Computed values

| crystal | symmetry | system | functional | remark | result |
|---|---|---|---|---|---|
| CoNi2AuN | P2/m | C on the N site, 1 of 6 replaced | GGA-PBEsol | - | DOS within ~0.4 eV of E<sub>F</sub> 1.143 states/eV per atom; spin polarization ratio near the Fermi energy -39.41 %; total spin magnetic moment of the cell 10.63 μB; maximum atom-resolved spin moment 1.272 μB |
| Ba2Ag3In4Ga | P-4m2 | - | HSE06 hybrid DFT | - | DOS within ~0.4 eV of E<sub>F</sub> 0.468 states/eV per atom |
| ScHf<sub>2</sub>NbCo<sub>8</sub> | R3m, No. 160 | iridium dopant on a cobalt site (site 2 of 4), on 1 of 24 sublattice sites | HSE06 hybrid DFT | - | DOS within ~0.4 eV of E<sub>F</sub> 0.797 states/eV per atom |
| ZrCuGeAs | P4/nmm, No. 129 | - | DFT-LDA | - | DOS within ~0.4 eV of E<sub>F</sub> 0.189 states/eV per atom |
| ordered Ba<sub>0.5</sub>Ca<sub>0.5</sub>FeO<sub>3</sub> | P4/mmm, No. 123 | - | MS0 | - | DOS within ~0.4 eV of E<sub>F</sub> 0.206 states/eV per atom; spin polarization ratio near the Fermi energy -16.61 %; maximum atom-resolved spin moment 3.172 μB |
| NbNi<sub>2</sub>Al | P4/mmm, No. 123 | - | DFT-LDA | - | DOS within ~0.4 eV of E<sub>F</sub> 0.650 states/eV per atom |
| ordered Sc<sub>2</sub>Hf<sub>2.5</sub>Zr<sub>0.5</sub>Co<sub>2</sub> | P1, No. 1 | - | HSE06 hybrid DFT | - | DOS within ~0.4 eV of E<sub>F</sub> 0.808 states/eV per atom |
| Mg2Pt3Al | Cmmm | - | BEEF-vdW | - | DOS within ~0.4 eV of E<sub>F</sub> 0.286 states/eV per atom |
| La<sub>4</sub>Rh<sub>3</sub> | I-43d, No. 220 | neutral native rhodium interstitial, calculated in a cell of 28 atoms | r2SCAN+SOC | doubtful: the average over energy may be far from the value at the Fermi level itself, and can even change the other way | DOS within ~0.4 eV of E<sub>F</sub> 0.567 states/eV per atom |
| ScTiPd<sub>2</sub> | P4/mmm, No. 123 | neutral scandium-on-palladium antisite, calculated in a cell of 32 atoms | optB88-vdW | - | DOS within ~0.4 eV of E<sub>F</sub> 1.195 states/eV per atom |
| Ca<sub>2</sub>LaGa<sub>6</sub> | P-31m, No. 162 | neutral missing calcium atom, calculated in a cell of 54 atoms | GGA-PBEsol | doubtful: the cells may differ in a second way, such as a distortion that only some of them made, so their differences needn't come from the stated change | DOS within ~0.4 eV of E<sub>F</sub> 0.511 states/eV per atom |
| rock salt cadmium(II) oxide | - | - | optB86b-vdW | - | DOS within ~0.4 eV of E<sub>F</sub> 0.279 states/eV per atom |